clean β-Ga₂O₃(010) surface, C atom (bonded to 3 H and Si; C-Si 1.85 Å) of intact adsorbed SiMe2(NMe2)2, areal coverage of 0.73 per square nanometer / r2SCAN ΔSCF on r2SCAN+rVV10 geometries (remark: not checked against measurements; the surface is metastable, as it has a lower form; at best metastable, as a reacted form is lower) / ΔE_b(C 1s) vs. C bound to 3 H and one Si in gaseous (CH3)2Si[N(CH3)2]2 0.90 eV / initial-state C 1s binding-energy shift vs. C bound to 3 H and Si in gas-phase bis(dimethylamino)dimethylsilane 1.87 eV / final-state (FS) component of the C 1s core-electron binding energy shift from C coordinated by 3 H and one Si in gas-phase bis(dimethylamino)dimethylsilane (BDMADMS) -0.97 eV
Ru(0001)-(2×2) with 0.25 ML of O in hcp sites, C atom (in C6H18N3Si; bonded to 3 H and N; one of 6 alike) of reacted SiH(NMe2)3 (split into C6H18N3Si (on O) and H (on Ru)), areal coverage of 0.99 per square nanometer / RPBE ΔSCF on r2SCAN+rVV10 geometries (remark: not checked against measurements; other products may be lower; the hole is probably overscreened in this small cell) / chemical shift ΔE_b of the C 1s core level, vacuum-referenced by adding the adsorbate-free surface's work function, relative to C bound to 3 H and N in an isolated HSi(NMe2)3 molecule 0.19 eV